First-principles data

compound; system; method; remark; core-level Zn 2p binding-energy shift (relative to its element's mean in the defect-free film) [eV]
amorphous multicomponent oxide with In, Ga and Zn cations in a mole ratio of 1:4:1; "Zn atom (neighbours O at 1.91, 2.18, 2.34 and 2.38 Å; H at 1.72 Å; nearest metal Ga at 2.97 Å; 1.72 Å from the defect) at an O vacancy holding one H (charge -1; as H on metal; the missing O was bonded to 1 In, 1 Ga and 1 Zn; nearest metals Zn at 2.2 Å, Ga at 2.2 Å, In at 2.5 Å, Ga at 2.8 Å and Zn at 3.1 Å)"; r²SCAN ΔSCF; "not checked against measurements; a learned potential made the glass; it may ionize in a larger cell; metals trap two of the electrons, and in HSE06 such forms are almost never as stable as charge +1; without the cell's charged background, about 0.2 eV higher per unit of positive charge"; 0.51